DFT results

PBE+rVV10L predicts that ordered Ta₀.₅Nb₀.₅HfGe₂ (space group Pmmm, #47) (on the lattice of TaHf2NbSi4) has a N(E) within ~0.2 eV of E_F of 0.421 states/eV per atom.
r2SCAN+rVV10 gives AgAuB₂C₂ (space group P-3m1, #164) a N(E) within ~0.2 eV of E_F of 0.210 states/eV per atom.